DFT results

Q: What does r2SCAN-D4/SMD//B3LYP-D4 with no outer waters give for the aqueous conversion of [Fe(C2H8N2)(OH)(H2O)3]²⁺ (octahedral, sextet, ligand bound by 2 amine N) to [Fe(C2H9N2)(OH)2(H2O)3]²⁺ (octahedral, sextet, ligand bound by 1 amine N, protonated at amine N) (balanced by liquid water; ligand, in any protonation state: ethylenediamine) (remark: not checked against measurements)?
A: The Gibbs energy change under standard-state conditions at 25 °C is 11.2 kJ/mol.

Q: What does r2SCAN-D4/SMD//B3LYP-D4 with no outer waters give for the aqueous conversion of [Ni(C6H5O7)(H2O)3]⁻ (octahedral, triplet, ligand bound by 1 alcohol OH and 2 carboxyl O, protonated at coordinated alcohol O) to [Ni(C6H5O7)(H2O)4]⁻ (octahedral, triplet, ligand bound by 1 alcohol OH and 1 carboxyl O, protonated at coordinated alcohol O) (balanced by liquid water; ligand, in any protonation state: citrate) (remark: not checked against measurements)?
A: The Gibbs energy change under standard-state conditions at 25 °C is 29.8 kJ/mol.

Q: What does LC-ωPBE-D3(BJ)/SMD//B3LYP-D4 with no outer waters give for the aqueous conversion of [Mg(NH2OH)(OH)(H2O)4]⁺ (octahedral, singlet, ligand bound by 1 amine N, protonated at O on N) to [Mg(NH2OH)(OH)(H2O)3]⁺ (trigonal bipyramidal, singlet, ligand bound by 1 amine N, protonated at O on N) (balanced by liquid water; ligand, in any protonation state: hydroxylamine) (remark: not checked against measurements)?
A: The Gibbs energy change under standard-state conditions at 25 °C is 16.9 kJ/mol.

Q: What does ωB97M-V/SMD//B3LYP-D4 with no outer waters give for the aqueous conversion of [Bi(NH3)(H2O)7]³⁺ (dodecahedral, singlet) to [Bi(NH3)(H2O)5]³⁺ (pentagonal pyramidal, singlet) (equation balanced using liquid H2O) (remark: not checked against measurements)?
A: The Gibbs energy change under standard-state conditions at 25 °C is 12.0 kJ/mol.

Q: What does ωB97M-V/SMD//B3LYP-D4 with no outer waters give for the aqueous conversion of [RuF(OH)3(H2O)2] (octahedral, triplet) to [RuF(OH)3(H2O)] (trigonal bipyramidal, singlet) (equation balanced using liquid H2O) (remark: not checked against measurements)?
A: The Gibbs energy change under standard-state conditions at 25 °C is 2.2 kJ/mol.

Q: What does LC-ωPBE-D3(BJ)/SMD//B3LYP-D4 with no outer waters give for the aqueous conversion of [BiF2(H2O)5]⁺ (distorted pentagonal bipyramidal, singlet) to [BiF2(H2O)4]⁺ (octahedral, singlet) (equation balanced using liquid H2O) (remark: not checked against measurements)?
A: The Gibbs energy change under standard-state conditions at 25 °C is -2.8 kJ/mol.

Q: What does PBE0-D3(BJ)/SMD//B3LYP-D4 with no outer waters give for the aqueous conversion of [Sc(C2H5NO2)(OH)(H2O)4]²⁺ (pentagonal bipyramidal, singlet, ligand bound by 2 carboxyl O, protonated at amine N) to [Sc(C2H5NO2)(OH)(H2O)5]²⁺ (capped octahedral, singlet, ligand bound by 1 carboxyl O, protonated at amine N) (balanced by liquid water; ligand, in any protonation state: glycinate) (remark: not checked against measurements)?
A: The Gibbs energy change under standard-state conditions at 25 °C is 7.8 kJ/mol.

Q: What does LC-ωPBE-D3(BJ)/SMD//B3LYP-D4 with no outer waters give for the aqueous conversion of [Ni(C3H4N2)(OH)(H2O)4]⁺ (octahedral, triplet, ligand bound by 1 ring N, protonated at ring N) to [Ni(C3H4N2)(OH)(H2O)3]⁺ (square pyramidal, triplet, ligand bound by 1 ring N, protonated at ring N) (balanced by liquid water; ligand, in any protonation state: pyrazole) (remark: not checked against measurements)?
A: The Gibbs energy change under standard-state conditions at 25 °C is 11.2 kJ/mol.

Task: estimate the r2SCAN-D4/SMD//B3LYP-D4 with no outer waters result for the aqueous conversion of [HfF(OH)(H2O)5]²⁺ (distorted pentagonal bipyramidal, singlet) to [HfF(OH)(H2O)4]²⁺ (octahedral, singlet) (equation balanced using liquid H2O) (remark: not checked against measurements).
Answer: Gibbs energy change under standard-state conditions at 25 °C 18.0 kJ/mol

Q: What does PBE0-D3(BJ)/SMD//B3LYP-D4 with no outer waters give for the aqueous conversion of [Sn(C6H6O7)(OH)2(H2O)2] (distorted octahedral, singlet, ligand bound by 1 alcohol O and 1 carboxyl O, protonated at carboxyl O ×2) to [Sn(C6H6O7)(OH)2(H2O)] (octahedral, singlet, ligand bound by 1 alcohol O and 2 carboxyl O, protonated at carboxyl O ×2) (balanced by liquid water; ligand, in any protonation state: citrate) (remark: not checked against measurements)?
A: The Gibbs energy change under standard-state conditions at 25 °C is 11.5 kJ/mol.

Q: What does LC-ωPBE-D3(BJ)/SMD//B3LYP-D4 with no outer waters give for the aqueous conversion of [Ge(C6H4O2)2(H2O)2] (octahedral, singlet, ligand bound by 4 phenolic O) to [Ge(C6H4O2)(C6H5O2)(OH)(H2O)] (trigonal bipyramidal, singlet, ligand bound by 3 phenolic O, protonated at phenolic O) (balanced by liquid water; ligand, in any protonation state: catecholate) (remark: not checked against measurements)?
A: The Gibbs energy change under standard-state conditions at 25 °C is 10.3 kJ/mol.

Q: What does ωB97M-V/SMD//B3LYP-D4 with 12 explicit outer waters and a learned potential's vibrations give for the aqueous conversion of [Cu(C3H3O4)(H2O)4]⁺ (square pyramidal, doublet, ligand bound by 1 carboxyl O, protonated at carboxyl O) to [Cu(C3H3O4)(H2O)5]⁺ (octahedral, doublet, ligand bound by 1 carboxyl O, protonated at carboxyl O) (balanced by liquid water; ligand, in any protonation state: malonate) (remark: not checked against measurements; unsure by about 10 kJ/mol)?
A: The Gibbs energy change under standard-state conditions at 25 °C is 6.0 kJ/mol.